DFT results

* Ba2ZnBiAs in P21/m, holes: HSE06 + spin-orbit coupling Seebeck coefficient at 900 K (doping 1e+18 per cm³) 200 μV/K, Seebeck coefficient at 900 K (doping 1e+19 per cm³) 278 μV/K, Seebeck coefficient at 900 K (doping 1e+20 per cm³) 135 μV/K